Task: estimate the r2SCAN meta-GGA result for Rb<sub>2</sub>Li<sub>2</sub>SiO<sub>4</sub> in P-1, triclinic.
Answer: formation energy -2.39 eV per atom